monoclinic SrCaBe2O4 (strontium calcium beryllium oxide) in Pc was studied in r²SCAN+rVV10, where its bulk elastic modulus equals 127 GPa.
Within r2SCAN meta-GGA, triclinic LiGdMg6Ga8Al8O32 in P1 is found to have a bulk elastic modulus of 195 GPa.
trigonal SrCuZnGaSe2S2 in P3_1 was studied in r2SCAN meta-GGA, where its bulk elastic modulus equals 57 GPa.
Ca2LuSbO6 in P21/c was studied in r2SCAN meta-GGA, where its bulk elastic modulus equals 155 GPa.
L21 Ru2VGa was studied in r2SCAN meta-GGA, where its bulk elastic modulus equals 261 GPa.
Ba2NiScGeO3 in P4/nmm was studied in r²SCAN+rVV10, where its bulk elastic modulus equals 90 GPa.
Within r2SCAN meta-GGA, tetragonal Gd3LuPa4O16 (gadolinium lutetium protactinium oxide) in P-4m2 is found to have a bulk elastic modulus of 209 GPa.
rhombohedral Ti3Al2N2 (titanium aluminum nitride) in R-3m was studied in r²SCAN+rVV10, where its bulk elastic modulus equals 167 GPa.
Ca2BeAl2Si3 in P3m1 was studied in r2SCAN meta-GGA, where its bulk elastic modulus equals 65 GPa.
VF2 in P-3m1 was studied in r²SCAN+U+rVV10, where its bulk elastic modulus equals 48 GPa.
Within r2SCAN meta-GGA, NaHf4N5 in R-3m is found to have a bulk elastic modulus of 180 GPa.
cubic Mn3SnC (manganese tin carbide) in Pm-3m was studied in r2SCAN meta-GGA, where its bulk elastic modulus equals 95 GPa.
Within r2SCAN meta-GGA, cubic Co9Se6S2 in Fm-3m is found to have a bulk elastic modulus of 57 GPa.
cubic ordered In0.75Ga1.25O3 in Ia-3d was studied in r2SCAN meta-GGA, where its bulk elastic modulus equals 169 GPa.
Within r²SCAN+rVV10, orthorhombic ordered MgTe0.75S0.25 in Pmm2 is found to have a bulk elastic modulus of 43 GPa.
monoclinic Sr3Hg12TeS14 in C2 was studied in r²SCAN+rVV10, where its bulk elastic modulus equals 23 GPa.